First-principles data

- rhombohedral Ca₂Pd₃Zn [No. 166], Y_Ca, substitution level 1/8: r2SCAN energy of substitution -0.22 eV
- RuNbO4 [P-421m], N substituting for O (next to 1 Nb and 2 Ru), 1 in 16: MS1 (remark: doubtful: it includes the strain energy of another functional's geometry) energy of substitution 2.67 eV
- rhombohedral La₈Ge₃AsTe₄ [No. 166], Se_Te (site 2 of 2), substitution level 1/8: MACE-MPA-0 (machine-learned potential) energy of substitution -0.55 eV
- laitakarite (Bi₄Se₃) [No. 166], Ag_Bi (3-fold site), substitution level 1/16: PET-OMAD-S+D3(BJ) (machine-learned potential) energy of substitution 0.89 eV
- B2 OsSi, Ru_Os, substitution level 1/16: rMS-RPBEl energy of substitution -0.67 eV
- rhombohedral Mg₂ScWO₆ [No. 146], Ca_Mg (site 2 of 2), substitution level 1/8: r²SCAN+D3(BJ)-ATM+SOC (remark: doubtful: it includes the strain energy of another functional's geometry) energy of substitution -0.40 eV
- chalcopyrite ZnSnP₂, Sc_Zn, substitution level 1/10: r²SCAN+D3(BJ) energy of substitution -0.14 eV
- tetragonal Sc₅SbTe₄ [No. 87], S_Te, substitution level 1/12: LDA (remark: doubtful: it includes the strain energy of another functional's geometry) energy of substitution -1.99 eV
- orthorhombic Cu₂CdSiS₂Te₂ [No. 42], Bi_Te, substitution level 1/8: r²SCAN+SOC (remark: doubtful: it includes the strain energy of another functional's geometry) energy of substitution 1.50 eV
- L12 FePd3 [Pm-3m], Ir substituting for Fe, 1 in 8: SevenNet-0 (machine-learned potential) energy of substitution 1.12 eV
- BiAlO3 [P4mm], Hg substituting for Al, 1 in 8: r2SCAN (remark: doubtful) energy of substitution 9.18 eV
- tetragonal Pd₂NiZn [No. 123], Cd_Zn, substitution level 1/8: vdW-DF-C09 (remark: doubtful: it includes the strain energy of another functional's geometry) energy of substitution 0.91 eV